Computed values

crystal	system	functional	average length of the N–W bonds anchoring the molecules to the surface [angstrom]	average length of the C–W bonds anchoring the molecules to the surface [angstrom]	average total Bader charge of the largest chemisorbed fragment of a molecule [e]	dipole moment change per cell with respect to the uninhibited surface (positive end outward = positive) [e Å]
clean (110) surface of tungsten	inhibitor layer of 1,3-diisopropylimidazol-2-ylidene (bound by IiPr → C9H15N2* + ½ H2), grafting density 0.7 molecules/nm², 1.48 nm² simulation cell	r2SCAN+rVV10	2.12	2.37	-1.69	1.02